When the (100) surface plane of tetragonal TaSiAs (P4/nmm) (thickness t = 8.7 Å) is calculated with DFT (PBEsol), the work function is 4.65 eV.
We ran WC on the (111) surface of RhAl3 (Pm-3m) (8.9 Å film) and found that its work function is 4.41 eV.
When the (10-10) surface plane of rhombohedral RuNi (R-3m) (thickness t = 6.0 Å) is calculated with DFT (PBEsol), the work function is 4.91 eV.
When the (100) surface of InAl3As4 (I4/mmm) (13.4 Å film) is calculated with DFT-LDA, the work function is 4.70 eV.
When Sb substituting for Ta in a sheet of TaWSe4 (1 in 6) is calculated with DFT (PBE), the work function is 5.21 eV.
When the (11-20) surface plane of rhombohedral TiTaCN (R3m) (thickness t = 6.1 Å) is calculated with DFT (PBEsol), the work function is 3.91 eV.
When a (110) slab of Mg2Si (thickness of about 11 Å, with substitution of the outermost Mg by Ca) is calculated with DFT (PBE), the work function is 2.71 eV.
We ran DFT-LDA on the (11-20) surface plane of hexagonal BaAlSi (P-6m2) (thickness t = 8.6 Å) and found that its work function is 3.39 eV.